DFT results

the gas-phase protolysis SiH2I2 + HCl → SiHClI2 + H2 / ωB97X-D3(BJ) / ΔS_rxn at 298 K and 1 bar: -19.9 J/(mol K) / ΔZPE of reaction: -8.3 kJ mol⁻¹